First-principles data

arsenopyrite iron arsenic sulfide
functional: LDA
remark: doubtful
hole mass (harmonic mean over directions): 0.899 m_e

ordered Hf0.25Ti0.75O2 (space group Immm, orthorhombic)
functional: r²SCAN
calculated band gap: 2.4 eV

platinum diselenide, sheet, on the lattice of PtS2
functional: HSE06
ionization potential: 5.7 eV

La2LuAlO6 (space group R-3, rhombohedral), -1.5% biaxial strain in the (0001) plane
functional: GGA-PBE
lattice constant a: 5.631 Å
lattice constant c: 13.85 Å
density: 7.543 g/cm³
mean distance to the nearest neighbour: 2.040 Å
shortest distance from Lu to its first shell of neighbours: 2.157 Å
longest distance from Lu to its first shell of neighbours: 2.157 Å

WSTe (space group R3m, rhombohedral), at 4 GPa
functional: TASK
mean electron effective mass: 0.38 electron masses

AgBiPCl (space group Pmn21, orthorhombic)
functional: revPBE+D3(BJ)
remark: doubtful: it includes the strain energy of another functional's geometry
formation energy: -0.2 eV per atom

CrPtS4 (space group P2/m, monoclinic)
functional: rev-vdW-DF2
density of states within about 0.2 eV of the Fermi level: 0.435 states/eV per atom
spin polarisation near the Fermi level: 41.82 %
largest spin moment on one atom: 2.493 μB

Mg3Zn2S5 (space group Immm)
functional: GGA-PBEsol
formation energy: -1.1 eV per atom

AgCu3Ni2Sn2 (space group Amm2, orthorhombic)
functional: optB86b-vdW
density of states within about 0.2 eV of the Fermi level: 0.457 states/eV per atom

GaAl2P3 (space group P3m1, trigonal), -0.5% biaxial strain in the (11-20) plane
functional: HSE06@PBE
calculated band gap: 2.2 eV

Zr2VRu3Si3 (space group Amm2), -1.5% uniaxial strain along [100]
functional: GGA-PBEsol
calculated band gap: 0.0 eV

platinum disulfide, sheet
functional: HSE06
calculated smallest direct gap: 2.737 eV

TiCoPtAl (space group P4mm, tetragonal)
functional: GGA-PBEsol
density: 10.09 g/cm³
mean distance to the nearest neighbour: 2.570 Å
lattice constant a: 3.100 Å
lattice constant c: 5.632 Å
mean distance from the Pt site to its 14 nearest neighbours: 2.803 Å

ordered CoGe0.4Si0.6 (space group P4/mmm, tetragonal), +1% biaxial strain in the (001) plane, other dimensions held
functional: GGA-PBE
mean distance to the nearest neighbour: 2.438 Å
shortest distance from Ge to its first shell of neighbours: 2.542 Å
longest distance from Ge to its first shell of neighbours: 3.155 Å

ordered Cd0.5Mg0.5Te (space group P3m1, trigonal)
functional: PBEsol+D3(BJ)
formation energy: -0.5 eV per atom

Sb2AlP3 (space group Cc, monoclinic), on the lattice of In2AlP3
functional: r2SCAN+rVV10
density of states within about 0.4 eV of the Fermi level: 0.324 states/eV per atom